Simulation summary

Within HSE06 (relaxed in HSE06) + transition-state theory with r²SCAN prefactors, H at an interstitial site in amorphous InGaZnO4 formed by cooling at 270 K/ps (168-atom model no. 1) (remark: a learned potential made the glass; the activation energy is too high, to judge by measurements) is found to have a lg(D / cm² s⁻¹) at 100 °C for q = +1 of -18.7.
Within HISS + transition-state theory with r²SCAN prefactors, H_i in a-Ga-Zn-O (Ga:Zn = 5:1) (174-atom model no. 6) (remark: a learned potential made the glass; the activation energy is too high, to judge by measurements) is found to have a log10 D_eff [cm²/s] (T = 100 °C, EF = CBM, trapping at q = -1) of -26.8, a log10 D_eff [cm²/s] (T = 200 °C, EF = CBM, trapping at q = -1) of -21.4, a log10 D_eff [cm²/s] (T = 300 °C, EF = CBM, trapping at q = -1) of -17.8 and a log10 D_eff [cm²/s] (T = 400 °C, EF = CBM, trapping at q = -1) of -15.3.